formula & space group & case & functional & remark & density of states within about 0.2 eV of the Fermi level [states/eV per atom] \\
\hline
ZrTiN2 & R-3m & (11-20) surface, 6.2 Å film & PBE & doubtful & 0.511 \\